Simulation summary

Mg9CdIn2 (space group P-3m1); MACE-MPA-0 (machine-learned potential); bulk modulus: 36 GPa
MgCd2SeTe2 (space group P3m1); PBEsol; bulk modulus: 42 GPa
AlB2-type ScZn2; MACE-MPA-0 (machine-learned potential); bulk modulus: 73 GPa
W-Ir-Al compound WIr5Al4 (space group No. 123); PET-OMAD-S (machine-learned potential); bulk modulus: 247 GPa
Hf3AgAu2Zn6 (space group Immm); PBEsol; bulk modulus: 133 GPa
VNbC2 (space group Pmm2); PBEsol; bulk modulus: 286 GPa
Sr4PtPd (space group C2/m); PET-OMat-S (machine-learned potential); bulk modulus: 17 GPa
ordered KBr0.75Cl0.25 (space group No. 44); PBEsol; bulk modulus: 12 GPa
Ba2ScHfO6 (space group Fm-3m); PBEsol; bulk modulus: 146 GPa
strontium calcium tin oxide (SrCa3Sn2O8) (space group No. 6); rigid-ion Morse (force field); bulk modulus: 122 GPa
Ti-Ag-Cu compound TiAgCu4 (space group No. 216); PET-OMat-S (machine-learned potential); bulk modulus: 132 GPa
lithium barium iodide (Li2BaI4) (space group No. 12); LC-ωPBE; bulk modulus: 9 GPa
Ta-Ni compound TaNi4 (space group No. 87); HSE06; bulk modulus: 230 GPa
potassium niobium fluoride (KNbF6) (space group No. 225); PBEsol; bulk modulus: 17 GPa
Mg-Rh-Cu compound Mg4RhCu (space group No. 97); HSE06; bulk modulus: 63 GPa
Ti3Cu (space group Pm-3n); LDA; bulk modulus: 144 GPa
Cs2Rb2AuIBr2 (space group No. 65); PBEsol; bulk modulus: 11 GPa
Hf-Au-Ag-Zn compound HfAuAgZn (space group No. 216); WC; bulk modulus: 155 GPa
molybdenum indium carbide (Mo2InC) (space group No. 160); PET-MAD-S 1.6 (machine-learned potential); bulk modulus: 171 GPa
scandium indium gallium oxide (Sc2InGaO6) (space group No. 164); PBEsol; bulk modulus: 168 GPa
TiSi2C3 (space group P3m1); PET-OMAD-S (machine-learned potential); bulk modulus: 190 GPa
rubidium gold sulfide (RbAuS2) (space group No. 127); PBEsol; bulk modulus: 26 GPa
HfZrCSb (space group No. 186); PET-OMat-S (machine-learned potential); bulk modulus: 137 GPa
Ta3NbCo2 (space group Fmm2); HSE06; bulk modulus: 234 GPa
ordered Si0.875Ge0.125 (space group No. 121); PBEsol; bulk modulus: 91 GPa
lanthanum copper zinc nitride (La2CuZnN) (space group No. 123); HSE06; bulk modulus: 80 GPa
Cd6Se3TeS2 (space group No. 157); PET-MAD-S 1.6 (machine-learned potential); bulk modulus: 50 GPa
SrZnOTe (space group P63mc); MACE-MPA-0 (machine-learned potential); bulk modulus: 42 GPa
LaRu2GeSi (space group No. 107); PET-OMat-S (machine-learned potential); bulk modulus: 120 GPa
CdAsP (space group No. 24); PET-OMAD-S (machine-learned potential); bulk modulus: 45 GPa
potassium cadmium gallium selenide (KCd2GaSe4) (space group No. 82); PET-OMat-S (machine-learned potential); bulk modulus: 36 GPa
Ta-Co-Ir compound TaCoIr2 (space group No. 119); PBEsol; bulk modulus: 319 GPa